Compound & Symmetry & Functional & Remark & Result \\
\hline
tetragonal Mg3Rh4As & I4/mmm & r²SCAN & - & mass density 8.14 g/cc; ΔE vs. competing phases 3 meV/atom; cohesive energy Ec 4.31 eV atom⁻¹; electronic DOS g(EF) 0.20 per eV per atom \\
monoclinic Ca7NiSc16Se32 & C2/m & r²SCAN & - & B0 51 GPa \\
tetragonal Zn5SeS4 & I-4m2 & r²SCAN & - & net magnetic moment μ 0.00 μ_B/atom \\
orthorhombic U2NiC3(001) & Pnma & r²SCAN & on (001), with the saddle 0.13 eV below the gas & ΔE‡_diss from H2(g) (r²SCAN) 0 eV \\